{"compound": "bare Mo(110)", "system": "N atom (in C2H6N; bonded to 2 C, and to 2 Mo of the surface) of reacted Ta(NMe2)5 (split into C8H24N4Ta (on Mo) and C2H6N (on Mo)), coverage 0.89 per nm²", "method": "PBEsol ΔSCF on r2SCAN+rVV10 geometries", "remark": "its lab check passed, but had no case like this; other products may be lower", "N 1s core-level binding energy relative to E_F (calibrated against one experimental peak) [eV]": 398.68}
{"compound": "dissociation of adsorbed cyclo[CH(SiCl3)CHCHCHCH] into adsorbed Cp and SiCl3 on the Si-terminated C49-TiSi2(021) surface (lattice parameters a < c < b)", "method": "rev-vdW-DF2", "remark": "a much lower path may exist; DFT didn't follow the whole path", "TS Si···C distance (bond cleavage) [Å]": 2.38, "TS imaginary mode frequency with a frozen slab (absolute value) [cm-1]": 157, "Bader charge on the adsorbate in the transition state (net) [e]": -1.16, "ZPE correction to the forward barrier [eV]": -0.10}
{"compound": "reaction Sc(acac)3* → Sc(acac)2* + acac* on Sc/Si-terminated ScSi(010) (axes c < a < b)", "system": "acac: acetylacetonate", "method": "harmonic transition-state theory on rev-vdW-DF2", "remark": "this method missed its lab check on barriers; the program warned about an electronic state", "log₁₀ of the forward rate constant k_f (s⁻¹) at 200 °C": 4.7, "log₁₀ of the forward rate constant k_f (s⁻¹) at 300 °C": 6.4, "log₁₀ of the forward rate constant k_f (s⁻¹) at 400 °C": 7.5, "log10 of the reverse reaction rate per site in s⁻¹ at unit coverages and 300 °C": -0.6, "log10 of the reactive sticking coefficient at 300 °C": 0.0}
{"compound": "polar orthorhombic (Pca21) ZrO2 with Gd on 3.12% of the cation sites and F on 1.56% of the anion sites", "system": "stress-free, one quasi-random Zr31GdO63F cell, uniform polarization reversal with the polar and spacer layers swapping roles", "method": "DFT (PBEsol)", "remark": "not checked against measurements", "ΔE_sw (switching barrier) [meV per formula unit]": 46.7, "energy of the switched state relative to the initial state, with the dopant sites unchanged [meV per formula unit]": 15.8, "c-axis spontaneous polarization, half the polarization change on switching [μC/cm2]": 52.8}
{"compound": "reaction Rh(EtCp)* + O* → Rh* + cyclo[C(CH2CH3)(O)CHCHCHCH]* on Rh(211)", "method": "harmonic transition-state theory on r2SCAN+rVV10//rev-vdW-DF2", "remark": "the same calculation in rev-vdW-DF2 missed its lab check on barriers; the saddle is only one stage's, and another may be higher; DFT didn't follow the whole path; the slab's lower magnetic state isn't used", "log10 k_fwd (s⁻¹ per site, unit coverages) at 200 °C": -10.6, "log10 k_fwd (s⁻¹ per site, unit coverages) at 300 °C": -6.6, "log10 k_fwd (s⁻¹ per site, unit coverages) at 400 °C": -3.8, "log10 of the reverse reaction rate per site in s⁻¹ at unit coverages and 300 °C": 4.6}
{"compound": "gas-phase reaction SiCl(CH3)3 + Si(OH)2(OSiH3)2 → Si(CH3)3(OSi(OH)(OSiH3)2) + HCl", "system": "second reactant: a molecular model of a geminal silanol; surface modeled: silica", "method": "transition-state theory with Eckart tunneling on ωB97M-V//ωB97X-D3(BJ)", "remark": "not checked against measurements", "log10 of the high-pressure-limit rate constant (cm³ molecule⁻¹ s⁻¹) at 100 °C": -30.6, "log10 of the high-pressure-limit rate constant (cm³ molecule⁻¹ s⁻¹) at 200 °C": -27.8, "log10 of the high-pressure-limit rate constant (cm³ molecule⁻¹ s⁻¹) at 300 °C": -25.9, "log10 of the high-pressure-limit rate constant (cm³ molecule⁻¹ s⁻¹) at 400 °C": -24.5}
{"compound": "thermal ALD of MoSi2 on the Si-terminated (112) face of MoSi2 in its tetragonal structure (MoF5 pulse then Si3H8 pulse)", "system": "doses: 10 Pa for 2 s then 100 Pa for 10 s, with 5 s purges", "method": "a mean-field microkinetic model on r2SCAN+rVV10//rev-vdW-DF2 (worse than guessing on published processes)", "remark": "this model missed its lab check; growth from the precursor alone may be false; saturation is unsure, as dense layers rebuild the surface; no growth of MoSi2; that may be false, as this functional puts deposition too far uphill; not yet steady", "net Mo GPC at 100 °C [atoms/nm²]": 0.072, "net Si GPC at 100 °C [atoms/nm²]": 0.00}
{"compound": "SiGe (F-43m) with Bi on 1.56% of the Si sites (3.7×10²⁰ cm⁻³)", "system": "ordered alloy, periodic array of neutral dopants, at the undoped r2SCAN lattice, no spin-orbit coupling", "method": "LAK on r2SCAN geometries", "remark": "the same calculation in HSE06 missed its lab check; the mass is rough, as the band is strongly mixed", "m*_e,opt [mₑ]": 0.363, "unscreened plasma frequency [eV]": 1.18}
{"compound": "Sb(SiH3)⁻ + SiH3 channel of dissociative attachment to Sb(SiH3)2 in the gas phase", "method": "B2GP-PLYP-D3(BJ)//ωB97X-D3(BJ)", "remark": "not checked against measurements", "minimum energy thermochemically required for the reaction at 0 K [eV]": 0.79}
{"compound": "H interstitial defect in a low-density amorphous InGaZnO4 network (4.75 g cm⁻³)", "system": "averaged across sites", "method": "r2SCAN + transition-state theory", "remark": "a learned potential made the glass; not checked against measurements; in r2SCAN it would probably ionise first at some sites", "log10 rate constant (s⁻¹) at 100 °C for M–H → M′–H transfer over the lowest barrier, q = -1": 3.7, "log10 rate constant (s⁻¹) at 250 °C for M–H → M′–H transfer over the lowest barrier, q = -1": 6.4, "log10 rate constant (s⁻¹) at 400 °C for M–H → M′–H transfer over the lowest barrier, q = -1": 7.9}
{"compound": "pristine Ru(0001)", "system": "reaction Hf(OtBu)4 → C16H35HfO4* + H* (by C-H scission; Hf(OtBu)4 = tetrakis(tert-butoxo)hafnium) at a full inhibitor layer of ethanol (bound by EtOH → C2H5O* + ½ H2; 5.7 per nm²), less one molecule per cell,, simulation cell cross-section 1.57 nm²", "method": "r2SCAN+rVV10", "remark": "an unconfirmed saddle; the inhibitors move aside, over an unknown barrier", "partial charge of the reacting Ru atom at the transition state from Bader analysis [e]": 0.11, "partial charge of the reacting C atom at the transition state from Bader analysis [e]": -0.17, "partial charge of the reacting H atom at the transition state from Bader analysis [e]": -0.06}
{"compound": "SiO* → O* + Si* on Al-terminated γ-TiAl(110)", "method": "rev-vdW-DF2", "remark": "this method missed its lab check; the saddle has no imaginary mode on a rigid slab", "E_a from the adsorbed reactant [eV]": 0.05, "transition-state energy relative to the gas-phase reactant [eV]": -2.97}
{"compound": "amorphous In-Ga-Zn oxide (In:Ga:Zn = 4:2:3)", "system": "O atom (bonded to 3 In and 1 Zn; 3.83 Å from the defect) at interstitial H (charge -1; as H on metal; nearest metals Zn at 1.6 Å, In at 2.1 Å, In at 2.9 Å, In at 3.0 Å and In at 3.1 Å)", "method": "HSE06 on r2SCAN geometries", "remark": "such values missed their lab check; a learned potential made the glass; usually not the lowest form at this charge", "C_Q(¹⁷O) [MHz]": 2.82}
{"compound": "Ir", "space_group": "Fm-3m", "system": "free-standing (110) slab, 1.09 nm thick,, 8 layers of atoms, upper face decorated with ordered oxygen adatoms at an areal density of 9.5 nm⁻²", "method": "DFT (r2SCAN)", "O height above the topmost atom of the film [Å]": 1.38, "shortest O(ads)–Ir interatomic distance [Å]": 1.94}
{"compound": "reaction TaCp(CO)4(g) + 2/3 Si3H8(g) → TaSi2(s) + 5/2 C2H4(g) + 4 CO(g) + 1/6 H2(g)", "method": "ωB97M-V with measured sublimation enthalpies and rev-vdW-DF2's formation energy of the solid", "remark": "this method missed its lab check", "heat of reaction at 298 K (ΔH) [eV]": 0.04}
{"compound": "amorphous Si3N4 surface with 4.3 NH2 nm⁻² and 4.3 NH nm⁻²", "system": "iodoethane adsorbed, simulation cell cross-section 1.16 nm²", "method": "transition-state theory on ωB97M-V//r2SCAN+rVV10", "remark": "not checked against measurements; one patch of a glass that a learned potential made; the slab has a lower form", "activation energy for molecular desorption from the Arrhenius equation at 250 °C [eV]": 0.52, "decadic logarithm of the molecular desorption rate constant in s⁻¹ at 150 °C": 10.2, "decadic logarithm of the molecular desorption rate constant in s⁻¹ at 250 °C": 11.4, "decadic logarithm of the molecular desorption rate constant in s⁻¹ at 350 °C": 12.2, "decadic logarithm of the molecular desorption rate constant in s⁻¹ at 450 °C": 12.8}
{"compound": "hydrogenated a-SiCN containing 39 atom % H (Si36N22C28H54 supercell)", "system": "one Ne atom", "method": "PBE0-D3(BJ) on r2SCAN+rVV10 geometries", "remark": "not checked against measurements; the glass is a bond-switching model", "incorporation energy at the lowest-energy site (relative to the isolated gas species, negative if bound, median of 5 supercells) [eV]": -0.07}
{"compound": "conversion of adsorbed Ti(NH3)Br to adsorbed Ti(HBr)(NH2) on the N/Ti-terminated TiN(100) surface", "method": "harmonic transition-state theory on optB88-vdW//rev-vdW-DF2", "remark": "the same calculation in rev-vdW-DF2 missed its lab check on barriers; a lower path, on which other bonds change too, may exist", "log₁₀ of the forward rate constant k_f (s⁻¹) at 200 °C": -11.7, "log₁₀ of the forward rate constant k_f (s⁻¹) at 300 °C": -7.4, "log₁₀ of the forward rate constant k_f (s⁻¹) at 400 °C": -4.4, "log10(k_rev/s⁻¹) at 300 °C": 3.8}
{"compound": "dried amorphous SiO2, with strained, exposed Si and 1.4 free OH per nm²", "system": "C atom (bonded to 4 C) of intact adsorbed tBuCOOH, coverage 0.69 per nm²", "method": "r2SCAN ΔSCF on r2SCAN+rVV10 geometries", "remark": "its lab check passed, but had no case like this; one small patch, and a learned potential made the glass; the surface is metastable, as it has a lower form; at best metastable, as a reacted form is lower", "C 1s core ionization energy (relative to the vacuum level of the surface with no adsorbate, calibrated using one experimental peak) [eV]": 292.04}
{"compound": "COH adsorbed on Si-terminated tetragonal WSi2(112)", "method": "rev-vdW-DF2", "q_Bader(ads) [e]": -1.53, "work function change upon adsorption at one adsorbate per 1.24 nm² [eV]": 0.02, "maximum harmonic vibrational wavenumber of the adsorbate [cm-1]": 3580}
{"compound": "the reactant complex of the gas-phase protolysis CoCl2 + HI → CoClI + HCl", "system": "quartet", "method": "ωB97X-D3(BJ)", "d(Co–Cl) for the bond broken by the reaction [Å]": 2.15, "MBO of the Co–Cl bond that breaks in the reaction": 0.98, "d(H–I) for the bond broken by the reaction [Å]": 1.61, "MBO of the H–I bond that breaks in the reaction": 0.96, "Co–I distance (bond formed in the reaction) [Å]": 2.71, "Mayer bond index of the Co-I bond that the reaction creates": 0.45}
{"compound": "aqueous-phase breaking of the Si-Cl bond of SiH3-Cl by the F⁻ ion", "system": "1 M etchant, 3 more waters treated explicitly, associative channel", "method": "B3LYP-D4/C-PCM", "remark": "this method missed its lab check; rough, as its top isn't a saddle", "G(top) − G(bottom) at 25 °C for the two points that set the ωB97M-V barrier [kJ/mol]": 34.0}
{"compound": "gaseous BH2(OH2)", "system": "name: aquadihydridoboron", "method": "binary-encounter-Bethe (BEB) theory on Hartree-Fock orbitals with an ωB97M-V threshold", "remark": "not checked against measurements", "total electron-impact ionization cross section at 8 eV [Å²]": 0.326, "total electron-impact ionization cross section at 10 eV [Å²]": 0.753, "total electron-impact ionization cross section at 12 eV [Å²]": 1.09, "total electron-impact ionization cross section at 15 eV [Å²]": 1.72, "total electron-impact ionization cross section at 20 eV [Å²]": 2.79, "total electron-impact ionization cross section at 30 eV [Å²]": 4.36}
{"compound": "interstitial O2 molecule in amorphous In-Ga-Zn oxide (In:Ga:Zn = 2:1:2)", "system": "void-adjacent site, q = 0 geometry: triplet O2, d(O–Zn) = 2.36 Å, no metal bond on the second O, E_F = E_CBM, referenced to gas-phase O2", "method": "DD-PBE0", "remark": "a learned potential made the glass; not checked against measurements, and a related check on crystals missed; without dispersion; one site in one model", "charged-state formation energy (q = 0) [eV]": 1.37, "charged-state formation energy (q = -1) [eV]": 0.64, "charged-state formation energy (q = -2) [eV]": 0.09}
{"compound": "RuAl (110) surface, bare before adsorption, with 8.0 × 10¹⁴ Cl atoms/cm² adsorbed", "system": "removal of one surface atom as RuCl4(g), 1.00 nm^2 surface supercell", "method": "rev-vdW-DF2//r2SCAN+rVV10", "remark": "not checked against measurements; an upper bound; r2SCAN+rVV10's magnetism here may be an artefact", "lowest-energy removal cost among the sites examined, any ligands taken off the surface [eV]": 7.47}
{"compound": "gaseous ZrCl3(NMe2)", "system": "name: trichloro(dimethylamido)zirconium", "method": "ωB97M-V//ωB97X-D3(BJ)", "Zr 4d character of the added electron's orbital in the geometry-optimised anion [%]": 74, "Cl 3p character of the added electron's orbital in the geometry-optimised anion [%]": 10, "Zr 5s character of the added electron's orbital in the geometry-optimised anion [%]": 8, "fraction of the relaxed anion's excess-electron orbital outside the occupied free-atom shells [%]": 6, "RMS radius of the excess-electron orbital in the relaxed anion [Å]": 1.7}
{"compound": "gas-phase reaction Te(OMe)2 + H2O → Te(OH)(OMe) + MeOH", "method": "CCSD(T)//PBE0-D3(BJ)", "remark": "not checked against measurements", "reaction enthalpy ΔH_r at T = 298 K [kJ/mol]": 11.8}
{"compound": "gas-phase reaction TaH2 → TaH + H", "method": "a collision-limit estimate on CCSD(T)//PBE0-D3(BJ)", "remark": "not checked against measurements; spin-orbit coupling is treated only roughly; a ground state's spin is unsure; the program warned about an electronic state", "log10(k∞,max/s⁻¹) at 200 °C": -16.6, "log10(k∞,max/s⁻¹) at 300 °C": -11.0, "log10(k∞,max/s⁻¹) at 400 °C": -7.1}
{"compound": "In-Ga-Zn oxide (amorphous, 5:1:3 metal atomic ratio)", "system": "O atom (neighbours Ga at 1.82 Å (which has 4 O), In at 2.08 Å (5 O), In at 2.18 Å (6 O)), sample 3, generated by quenching, no defect introduced, smeared by 1 eV, energy axis anchored to the peak position measured for ZnO", "method": "r2SCAN with half a core hole", "remark": "such values missed their lab check; a learned potential made the glass", "O K-edge absorption onset at a cross section of 0.25 Mb [eV]": 531.55, "O K-edge absorption centroid position in the 528–548 eV window [eV]": 538.92, "location of the 1st of 5 maxima in the O K-edge absorption cross-section [eV]": 533.7, "absorption peak position E_peak at the O K edge (peak 2 of 5) [eV]": 537.3, "hν at O K-edge XAS peak 3 of 5 [eV]": 539.1, "O K-edge XANES peak energy (peak 4 of 5) [eV]": 541.2}
{"compound": "gaseous CuCp(SMe2)⁺", "system": "doublet, cation of: (cyclopentadienyl)(dimethyl sulfide)copper", "method": "ωB97X-D3(BJ)", "Hirshfeld charge of the copper atom [e]": 0.45, "Hirshfeld partial charge on the cyclopentadienyl (Cp) ligand [e]": 0.21, "Hirshfeld charge on the dimethyl sulfide ligand [e]": 0.34, "Hirshfeld spin on Cu": 0.27, "Hirshfeld spin population on the Cp ligand": 0.70, "Hirshfeld spin population on the dimethyl sulfide ligand": 0.03}
{"compound": "gaseous Mo(CO)5(PMe3)⁺", "system": "doublet, cation of: pentacarbonyl(trimethylphosphine)molybdenum", "method": "ωB97X-D3(BJ)", "largest C–Mo–P bond angle [deg]": 175}
{"compound": "H-covered Si(110)", "system": "reaction BH3(g) + H* → BH2* + H2(g) (exchange with a surface group; the two bonds swap partners) at a surface Si atom, 1.25 nm² cell", "method": "HSE06-D3(BJ)//r2SCAN+rVV10", "remark": "not checked against measurements; a higher saddle may lie on the way; no saddle was found", "activation energy from the adsorbed state [eV]": 0.94}